Simulation summary

zinc-blende ZnS | r2SCANh | calculated smallest valence-to-conduction band separation at the same k-point 3.37 eV | volumetric mass density 4.13 g/cc | energy above the lowest-energy combination of other phases -620 meV atom⁻¹; vs experiment: band gap = 3.54 eV (zincblende, 300 K, direct), density = 4.09 g/cm³ (β, 300 K)
LiNbO3-type InFeO₃ | HSE06 hybrid DFT | enthalpy of formation -1.7 eV atom⁻¹